A Pb dopant on a Sn site in Cu3Au-type Pd3Sn (1 out of 8) was studied in HSE06, where its substitutional energy equals 0.80 eV.
A Ga dopant on a Sn site in YRh2Sn (I4/mmm, tetragonal) (1 out of 8) was studied in OFR2 (remark: doubtful: it includes the strain energy of another functional's geometry), where its substitutional energy equals 0.10 eV.
Within r2SCAN, Ge substituting for In in Cu2InAlTe4 (I-4) (1 in 5) is found to have a unit-cell edge length a of 6.130 Å, a length of lattice vector c of 12.24 Å, an average distance from the dopant site to its 4 nearest neighbors of 2.773 Å and a relative change in volume per atom of -0.236 %.
Within PBEsol, Bi4SO3Te2 (C222, orthorhombic) is found to have a cell volume per atom of 21.5 Å^3/atom.